Computed values

[rev-vdW-DF2] an adlayer of atomic Cl on Mo(321), 1.11 nm² cell: eΦ at an adsorbate coverage of 0.9 per nm² = 4.62 eV, mean atoms-in-molecules (Bader) net charge per adsorbate at 0.9 per square nanometre = -0.59 e, eΦ at an adsorbate coverage of 3.6 per nm² = 4.87 eV, mean atoms-in-molecules (Bader) net charge per adsorbate at 3.6 per square nanometre = -0.59 e, eΦ at an adsorbate coverage of 5.4 per nm² = 4.79 eV, mean atoms-in-molecules (Bader) net charge per adsorbate at 5.4 per square nanometre = -0.59 e